Compound & Space group & Method & Remark & Computed band gap [eV] \\
\hline
F$_{6}$H$_{6}$Li$_{2}$O & P2$_{1}$/c & r2SCAN+rVV10 & - & 8.39 \\
Li$_{5}$NiSb$_{2}$ & P$\bar{4}$m2 & r2SCAN meta-GGA & - & 0.00 \\
Tl4Ba3O5 & P-3m1 & DD-r2SCANH with spin-orbit coupling & - & 2.18 \\
HfIrPd$_{2}$ & P4/mmm & r2SCAN meta-GGA & - & 0.00 \\
MgS & P4$_{2}$/mnm & r2SCAN meta-GGA & - & 4.07 \\
Na2ThF6 & P-62m & HSE06 hybrid DFT & - & 9.01 \\
UO2(OH)2 & Cmce & HSE06 hybrid DFT & - & 3.91 \\
PaRbSe$_{3}$ & I4/mcm & HSE06 hybrid DFT & - & 1.66 \\
Ho$_{4}$O$_{9}$Sc$_{2}$ & C2/m & HSE06 hybrid DFT & 4f levels left out & 5.40 \\
H$_{3}$La$_{2}$N & P$\bar{3}$m1 & r2SCANh & - & 1.42 \\
I$_{3}$P & P6$_{3}$ & optB86b-vdW & - & 1.81 \\
Cr$_{3}$O$_{8}$Rb & C2/m & HSE06 hybrid DFT & - & 3.08 \\